DFT results

the gas-phase dissociative ionization e⁻ + Mg(NH2)(OtBu) → Mg(NH2) + OtBu⁺ (rearranged) + 2 e⁻ was studied in ωB97M-V//ωB97X-D3(BJ) (remark: not checked against measurements), where its thermodynamic energy threshold E_thr at 0 K equals 10.07 eV.
Within r²SCAN+rVV10, Sc-doped, O-deficient tetragonal HfO2 (P42/nmc) with Sc on 18.8% of cation sites and compensating vacancies on 4.69% of O sites (0 GPa, Hf26Sc6O61 quasirandom supercell, single configuration) (remark: not checked against measurements; the tetragonal cell is distorted, and is tetragonal only on average; nearer to cubic than to tetragonal) is found to have a tr(ε_∞)/3 of 4.67.
Within r2SCAN, a free-standing 0.62 nm thick (001) film of orthorhombic Ru2Si in Pnma, no. 62 (10 atomic planes, both surfaces ending in Si 0.24 Å above the adjacent Ru plane as cut) is found to have a relaxed interlayer spacing d_1,2 (layers numbered from the top) of 0.106 Å, a relaxed interlayer spacing d_2,3 (layers numbered from the top) of 0.841 Å and a relaxed interlayer spacing d_3,4 (layers numbered from the top) of 0.524 Å.
The Au_Sn defect in tetragonal rutile tin dioxide (defect charge +1, conc. 1E20 cm-3, w/o free-carrier scattering, directional avg.) was studied in r²SCAN + T-matrix and Boltzmann transport (remark: this method missed its lab check on dopants that give free carriers; the defect's scattering is probably a little low), where its reduction in lattice thermal conductivity at 300 K equals 16 % and its extra thermal resistivity at T = 300 K equals 4.0 m K/kW.
gaseous In(EtCp)Me (name: (ethylcyclopentadienyl)(methyl)indium) was studied in ωB97M-V//ωB97X-D3(BJ), where its C 2p contribution to the orbital from which the electron is removed in vertical ionisation equals 40 %, its In 5s contribution to the orbital from which the electron is removed in vertical ionisation equals 29 %, its In 5p contribution to the orbital from which the electron is removed in vertical ionisation equals 22 % and its root-mean-square orbital radius r_rms of the electron removed by vertical ionization equals 2.3 Å.
the deprotonation of aqueous [Hf(OH)(H2O)7]³⁺ to give [Hf(OH)2(H2O)6]²⁺ and H⁺ was studied in ωB97M-V/SMD//B3LYP-D4 with 12 explicit outer waters plus a DLPNO-CCSD(T) correction found without them (remark: the same calculation in ωB97M-V/SMD missed its lab check; the method's mean absolute error on like measurements is 1.9 log units), where its ionisation constant pKa at 25 °C equals 2.2.
the aqueous SiH2(SiH3)–Br + H2O reaction (Si–Br cleavage, cluster model of Si following a halogen etch) (microsolvated by 3 additional waters, in pure water, associative channel) was studied in PBE0-D3(BJ)/SMD//B3LYP-D4 (remark: this method missed its lab check; no saddle was found, so a constrained structure stands in for it), where its first transition-state free energy referenced to the reactants at infinite separation (silicon–oxygen bond formation, 25 °C) equals 24.9 kJ mol⁻¹.
Within HSE06 on r²SCAN geometries, SiGe (F-43m) with a substitutional gallium concentration of 1.5×10²¹ cm⁻³ (6.25% of the germanium sublattice) (neutral dopants arranged periodically in an ordered alloy, fixed undoped r2SCAN cell, without spin-orbit interaction) (remark: not checked against measurements) is found to have a Fermi velocity relative to that of the undoped band, corrected for supercell zone folding of 1.01, an unfolded-band spectral weight at k_F of 87 %, a Ga-projected weight of the band at E_F of 7.5 % and a band weight on replaced host atom (undoped, at FS) of 3.7 %.